DFT results

At the r²SCAN level, Fe8RhS8 (Fmmm) shows a ⟨q_Bader⟩(Fe) of 0.85 e, a ⟨q_Bader⟩(Rh) of 0.48 e and a ⟨q_Bader⟩(S) of -0.91 e. At the r²SCAN level, Pt4B (P4/nmm) shows a ⟨q_Bader⟩(Pt) of -0.10 e and a ⟨q_Bader⟩(B) of 0.42 e. According to r²SCAN, Mg2Pd3Ga (Cmmm) has a ⟨q_Bader⟩(Mg) of 1.59 e, a ⟨q_Bader⟩(Pd) of -1.21 e and a ⟨q_Bader⟩(Ga) of 0.44 e. According to r²SCAN, CsSb(SO4)F2 (Pna2_1) has a ⟨q_Bader⟩(Cs) of 0.94 e, a ⟨q_Bader⟩(Sb) of 2.20 e, a ⟨q_Bader⟩(S) of 4.05 e, a ⟨q_Bader⟩(O) of -1.42 e and a ⟨q_Bader⟩(F) of -0.76 e.